{"formula": "orthorhombic CaMgSnO4", "sg": "Imma", "xc": "r²SCAN", "mean on site force constant (Ca) [N/m]": 181, "mean on site force constant (Mg) [N/m]": 142, "mean on site force constant (Sn) [N/m]": 422, "mean on site force constant (O) [N/m]": 192}
{"formula": "Sr4Ta2O9", "sg": "P-3c1", "xc": "r²SCAN", "mean on site force constant (Sr) [N/m]": 135, "mean on site force constant (Ta) [N/m]": 540, "mean on site force constant (O) [N/m]": 191}
{"formula": "CsCl-type ScAg", "xc": "r²SCAN", "mean on site force constant (Sc) [N/m]": 82, "mean on site force constant (Ag) [N/m]": 44}
{"formula": "trigonal LaMgCuP2", "sg": "P3m1", "xc": "r²SCAN", "mean on site force constant (La) [N/m]": 128, "mean on site force constant (Mg) [N/m]": 107, "mean on site force constant (Cu) [N/m]": 36, "mean on site force constant (P) [N/m]": 127}
{"formula": "orthorhombic Ca2HfO4", "sg": "Pbam", "xc": "r²SCAN", "mean on site force constant (Ca) [N/m]": 153, "mean on site force constant (Hf) [N/m]": 356, "mean on site force constant (O) [N/m]": 176}
{"formula": "orthorhombic In2IrO6", "sg": "Pnnm", "xc": "r²SCAN", "mean on site force constant (In) [N/m]": 234, "mean on site force constant (Ir) [N/m]": 725, "mean on site force constant (O) [N/m]": 217}
{"formula": "monoclinic BiGeF7", "sg": "P2_1", "xc": "r²SCAN", "mean on site force constant (Bi) [N/m]": 201, "mean on site force constant (Ge) [N/m]": 578, "mean on site force constant (F) [N/m]": 136}
{"formula": "rhombohedral KNiP3O9", "sg": "R3", "xc": "r²SCAN+U", "mean on site force constant (K) [N/m]": 37, "mean on site force constant (Ni) [N/m]": 203, "mean on site force constant (P) [N/m]": 1036, "mean on site force constant (O) [N/m]": 390}
{"formula": "BaIn2Te2Se2", "sg": "Cccm", "xc": "r²SCAN+rVV10", "mean on site force constant (Ba) [N/m]": 54, "mean on site force constant (In) [N/m]": 127, "mean on site force constant (Te) [N/m]": 92, "mean on site force constant (Se) [N/m]": 91}
{"formula": "tetragonal LiZnPS4", "sg": "I-4", "xc": "r²SCAN", "mean on site force constant (Li) [N/m]": 46, "mean on site force constant (Zn) [N/m]": 107, "mean on site force constant (P) [N/m]": 375, "mean on site force constant (S) [N/m]": 162}
{"formula": "trigonal Ag2Sc2HfS6", "sg": "P-31m", "xc": "r²SCAN", "mean on site force constant (Ag) [N/m]": 25, "mean on site force constant (Sc) [N/m]": 136, "mean on site force constant (Hf) [N/m]": 168, "mean on site force constant (S) [N/m]": 118}
{"formula": "tetragonal DyCrO4", "sg": "I4_122", "xc": "r²SCAN+U", "mean on site force constant (Dy) [N/m]": 207, "mean on site force constant (Cr) [N/m]": 734, "mean on site force constant (O) [N/m]": 233}